Computed values

compound; space group; case; theory; remark; result
Ti₅VNiPd; Pmm2, No. 25; -; DFT (r2SCAN); -; volume 15.0 Å³/atom
Ta₃MoSi₂; Fmm2, No. 42; -; hybrid DFT (HSE06); -; DOS within ~0.2 eV of EF 0.568 states/eV per atom
Cd₂TiO₄; C2/m, No. 12; -; HISS+SOC; -; calculated E_gap 4.34 eV
Mn₂Fe₂Ni; I4mm, No. 107; uniaxial strain ∥ [001]: +1%, transverse dimensions constant; DFT (r2SCAN); -; "mean NN distance 2.522 angstrom; shortest Fe–neighbor distance in the first coordination shell 2.451 angstrom; maximum first-shell bond length around iron 2.628 angstrom"
NaBC; P6₃/mmc, No. 194; +3% biaxial (0001) strain at constant perpendicular cell length; DFT (r2SCAN); -; "min. optical phonon freq. at Γ (imag. as negative) 158.5 cm⁻¹; relative permittivity εr (electronic contribution, averaged over directions) 8.047; n∞ (orientational average) 2.837"
GaAl₅N₅P; P3m1, No. 156; (0001) biaxial strain, ε = +3%; DFT (r2SCAN); -; volume 12.2 Å³/atom
copper aluminum selenide; P4₂/m, No. 84; -; rVV10; without LO-TO splitting; highest phonon wavenumber at q = 0 (without LO–TO splitting) 406 cm⁻¹
AuZnAl₄; I4₁/amd, No. 141; -; DFT-LDA; -; DOS within ~0.4 eV of EF 0.234 states/eV per atom
La2AgAuIn2Ga4; C2; +1.6% biaxial strain in the (001) plane, other dimensions held; hybrid DFT (HSE06); -; "DOS within ~0.2 eV of EF 0.216 states/eV per atom; E_strain 6.485 meV per atom; mean biaxial stress (tension positive) 2.725 GPa"
V₂TiO₅; Cmcm, No. 63; -; DFT (PBEsol); -; net magnetization 0.50 μB per atom
TiSTe; P-6m2, No. 187; -; DFT (PBEsol); -; calculated E_gap 0.00 eV
ordered Ga₀.₅Al₀.₅Te₀.₅S₀.₅; P3m1, No. 156; (0001) biaxial strain, ε = -2.4%; PBEsol on HSE06 bands with spin–orbit coupling; -; "μn (directional avg., T = 300 K) 57.89 cm²/(V s); average electron mobility in the strained plane at 300 K 51.50 cm²/(V s); electron mobility μ⊥ (perpendicular to the strained plane, T = 300 K) 70.67 cm²/(V s)"
ScHfGa6; P4/mmm; -; hybrid DFT (HSE06); -; calculated E_gap 0.00 eV
LaCu₂SnGe; I4mm, No. 107; -; DFT (r2SCAN); -; "DOS within ~0.2 eV of EF 0.294 states/eV per atom; direction-averaged Drude plasma frequency 4.910 eV; ab-plane unscreened plasma frequency 4.827 eV; Drude plasma energy ħω_p along the c axis 5.072 eV; ρ0λ averaged over transport directions 16.57 10⁻¹⁶ Ω m²; ρ0λ within the basal plane 17.57 10⁻¹⁶ Ω m²"
LaNb₂Al₄; I4/mmm, No. 139; -; hybrid DFT (HSE06); -; "DOS within ~0.2 eV of EF 0.620 states/eV per atom; Hill-averaged shear modulus GH 71.97 GPa; Young's modulus E in the Hill approximation 177.7 GPa; elastic stiffness coefficient c11 204.5 GPa; elastic stiffness coefficient c12 82.93 GPa; elastic stiffness coefficient c13 58.65 GPa"
Sc2SbSe; R-3m; -; AM05; -; volume 22.0 Å³/atom